Simulation summary

Compound	Symmetry	Theory	Result
ordered Rb1.5K0.5MgSn	Pm	r2SCAN meta-GGA	mean Bader basin volume (Rb) 34.9 Å³; mean Bader basin volume (K) 28.1 Å³; mean Bader basin volume (Mg) 20.8 Å³; mean Bader basin volume (Sn) 82.1 Å³
Rb3Pb4F12	Im-3	r2SCAN meta-GGA	mean Bader basin volume (Rb) 27.0 Å³; mean Bader basin volume (Pb) 20.8 Å³; mean Bader basin volume (F) 17.6 Å³
Mg6AuGa2	P-62m	r2SCAN meta-GGA	mean Bader basin volume (Mg) 7.4 Å³; mean Bader basin volume (Au) 46.1 Å³; mean Bader basin volume (Ga) 42.6 Å³
AuPdFe	I4mm	r2SCAN meta-GGA	mean Bader basin volume (Fe) 10.9 Å³; mean Bader basin volume (Pd) 16.1 Å³; mean Bader basin volume (Au) 18.1 Å³
SnVF4	C2/c	r2SCAN+U	mean Bader basin volume (Sn) 20.8 Å³; mean Bader basin volume (V) 10.8 Å³; mean Bader basin volume (F) 14.0 Å³
C14 Mg2Er	-	r2SCAN meta-GGA	mean Bader basin volume (Er) 25.8 Å³; mean Bader basin volume (Mg) 19.7 Å³
InPt6Mg	P4/mmm	r2SCAN meta-GGA	mean Bader basin volume (Mg) 4.9 Å³; mean Bader basin volume (Pt) 18.0 Å³; mean Bader basin volume (In) 12.7 Å³
ZrPtAl	P-62m	r2SCAN meta-GGA	mean Bader basin volume (Zr) 13.9 Å³; mean Bader basin volume (Pt) 31.4 Å³; mean Bader basin volume (Al) 7.9 Å³
Co5Ir	C2/m	r2SCAN meta-GGA	mean Bader basin volume (Co) 10.6 Å³; mean Bader basin volume (Ir) 17.0 Å³
FeGaAl	Pmmm	r2SCAN meta-GGA	mean Bader basin volume (Fe) 18.1 Å³; mean Bader basin volume (Ga) 17.3 Å³; mean Bader basin volume (Al) 10.9 Å³
C2H4CdCl2N4	P2_1/c	r2SCAN+rVV10	mean Bader basin volume (Cd) 15.5 Å³; mean Bader basin volume (C) 5.4 Å³; mean Bader basin volume (N) 15.7 Å³; mean Bader basin volume (H) 2.8 Å³; mean Bader basin volume (Cl) 29.1 Å³
Au5Pd5Mn2	C2/m	r2SCAN meta-GGA	mean Bader basin volume (Mn) 10.8 Å³; mean Bader basin volume (Pd) 15.8 Å³; mean Bader basin volume (Au) 18.1 Å³
Ge2S3I2	P-3	r2SCAN+rVV10	mean Bader basin volume (Ge) 13.7 Å³; mean Bader basin volume (S) 32.4 Å³; mean Bader basin volume (I) 48.3 Å³
RuPu3Ca4N8	R-3m	r2SCAN meta-GGA	mean Bader basin volume (Ca) 11.9 Å³; mean Bader basin volume (Pu) 15.9 Å³; mean Bader basin volume (Ru) 15.0 Å³; mean Bader basin volume (N) 14.0 Å³
InZr6Mg	P4/mmm	r2SCAN meta-GGA	mean Bader basin volume (Mg) 6.7 Å³; mean Bader basin volume (Zr) 24.0 Å³; mean Bader basin volume (In) 28.7 Å³
ZnAuIrMg	Pmmm	r2SCAN meta-GGA	mean Bader basin volume (Mg) 5.0 Å³; mean Bader basin volume (Ir) 22.0 Å³; mean Bader basin volume (Au) 21.3 Å³; mean Bader basin volume (Zn) 11.7 Å³